Computed values

| compound | symmetry | theory | remark | B/G | speed of longitudinal sound waves [km s⁻¹] | shear-wave speed c<sub>s</sub> [km s⁻¹] | mean sound velocity v<sub>m</sub> [km s⁻¹] | θ<sub>D</sub> [K] | κ<sub>L</sub>,min [W/m·K] |
|---|---|---|---|---|---|---|---|---|---|
| tetragonal In2 Pt9 Sn1 | P4/mmm | r2SCAN | metallic, and in good metals electrons carry most of the heat | 3.10 | 4.19 | 1.99 | 2.24 | 263 | 0.71 |
| BaNi12B6 | R-3m | r2SCAN | metallic, and in good metals electrons carry most of the heat | 1.76 | 6.32 | 3.59 | 3.99 | 544 | 1.6 |